DFT results

| Crystal | Space group | Method | VB1–VB2 splitting in the spin channel of the VBM [eV] |
|---|---|---|---|
| BaFeO6Os | P312, #149 | r2SCAN+U | 0.69 |